Simulation summary

Q: What does r2SCAN give for Cl diffusing along the (10-12)[1-210] STGB of hcp Ru (remark: this method missed its lab check)?
A: The migration barrier of the Cl_Ru–V_Ru complex in the [1-210] direction is 2.16 eV, the migration barrier of the Cl_Ru–V_Ru complex in the [10-1-1] direction is 2.87 eV, the chlorine interstitial or interstitialcy migration barrier in the [1-210] direction is 1.02 eV and the chlorine interstitial or interstitialcy migration barrier in the [10-1-1] direction is 3.70 eV.